Simulation summary

* Mn2HfO6 (space group P-31m), (0001) surface: DFT-r2SCAN specific surface energy 1.63 J/m^2